DFT results

crystal, symmetry, system, theory, remark, result
alpha-quartz GeO2, P3121, "Al on Ge's site next to interstitial H, charge 0, C1 symmetry, local vibrational mode: the 4th highest of 6, in a phonon gap", r2SCAN, -, fraction of the mode's kinetic energy on one O atom 0.98 Å from the defect H atom 0.51; proportion of the vibrational mode's kinetic energy localised on the aluminum of the defect 0.13; fraction of the mode's kinetic energy on one O atom 1.72 Å from the defect Al atom 0.07; fraction of the mode's kinetic energy on one O atom 1.73 Å from the defect Al atom 0.07; mode kinetic energy fraction on the larger contributor of 2 nearby Ge atoms 0.07; proportion of the vibrational mode's kinetic energy localised on the hydrogen of the defect 0.04
wurtzite GaN, -, "Si_Ga–Mg_Ga complex, charge 0, C1 symmetry, local vibrational mode: the 6th highest of 9, mostly of atoms other than the defect's Si, in a phonon gap", r2SCAN, -, fraction of the mode's kinetic energy on one N atom 1.74 Å from the defect Si atom 0.28; KE(N)/KE(mode) for N at 1.79 Å from defect Si (higher ratio of 2 such atoms) 0.27; fraction of the mode's kinetic energy on one N atom 1.78 Å from the defect Si atom 0.20; mode kinetic energy fraction on N at 1.79 Å from the defect Si atom (lower value of 2 such neighbors) 0.08; kinetic energy distribution (KED) fraction for one magnesium atom in the vicinity of the defect 0.05
α-Ge, -, "Sn_Ge–N_Ge complex, at the measured lattice, charge 0, C3v symmetry, local vibrational mode: the 2nd highest of 2, 2-fold degenerate", r2SCAN, -, "proportion of the vibrational mode's kinetic energy localised on the nitrogen of the defect 0.88; kinetic energy fraction of the mode localised on the largest contributor of the 3 Ge neighbours at 2.11 Å from the defect N 0.03; squared amplitude of the normalized mass-weighted eigenvector on a Ge atom 2.11 Å from the defect N, 2nd largest of 3 such values 0.03; fraction of the mode's kinetic energy on a Ge atom 2.11 Å from the defect's N atom (3rd largest fraction among 3 such atoms) 0.03"
wurtzite AlN, -, "Nᵢ–B_Al complex, charge +2, Cs symmetry, local vibrational mode: the 5th highest of 5, in a phonon gap", r2SCAN, -, mode KE fraction on an N neighbour at 1.42 Å from the defect N (lower value of 2 such neighbours) 0.02
4H-SiC, -, "C_Si–C_Si complex, 4H polytype, charge +1, C1 symmetry, local vibrational mode: the 2nd highest of 5", r2SCAN, may lie within the host's longitudinal optical band, kinetic-energy weight of the mode on the defect C less distant from its closest C 0.50; squared amplitude of the mode's normalized mass-weighted eigenvector on one C atom 1.54 Å from the defect's C 0.12; mode KE fraction on C at 1.53 Å from the defect C (maximum over 2 such atoms) 0.11; mode localisation by kinetic energy fraction on the more weakly participating of 2 C neighbours 1.53 Å from the defect's C 0.08; tilt from c of the mode eigenvector on the defect C with the shorter nearest-C distance 21 °